Simulation summary

crystal & symmetry & theory & enthalpy of formation [eV atom⁻¹] \\
\hline
triclinic C8H8N6O3 & P-1 & r2SCAN+rVV10 & -0.1 \\
tetragonal Cs2SnBr2Cl2 & I4/mmm & r2SCAN+rVV10 & -1.7 \\
trigonal lead nickel plutonium oxide (PbNiPuO6) & P-31c & r2SCAN+U & -1.7 \\
rhombohedral lead nickel palladium oxide (Pb2NiPdO6) & R3 & r2SCAN+U & -1.0 \\
orthorhombic Sc-Ni-Ir-Al compound Sc2NiIrAl4 & Amm2 & DFT-r2SCAN & -0.8 \\
orthorhombic Ti-In-Al compound Ti6InAl5 & Immm & DFT-r2SCAN & -0.4 \\
monoclinic lithium cobalt manganese oxide (Li4CoMnO6) & C2 & r2SCAN+U & -1.9 \\
Nb4SnC2N & P-6m2 & DFT-r2SCAN & -0.7 \\
Au6ZnAl & I4/mmm & DFT-r2SCAN & -0.2 \\
monoclinic strontium cerium thorium arsenide (Sr3Ce2ThAs6) & C2/m & r2SCAN+rVV10 & -1.5 \\
tetragonal scandium nickel rhodium silicide (Sc2Ni3RhSi4) & P-4m2 & DFT-r2SCAN & -0.9 \\
tetragonal lanthanum gallium germanide (La5Ga2Ge) & I4/mcm & DFT-r2SCAN & -0.6 \\
triclinic SmMoO4Br & P-1 & DFT-r2SCAN & -2.6 \\
orthorhombic barium terbium sulfide (BaTb2S4) & Pnma & r2SCAN+rVV10 & -2.5 \\
C18H14N8 & P21/c & r2SCAN+rVV10 & 0.1 \\
orthorhombic Mg-Fe-Co compound MgFeCo & Imma & DFT-r2SCAN & 0.0 \\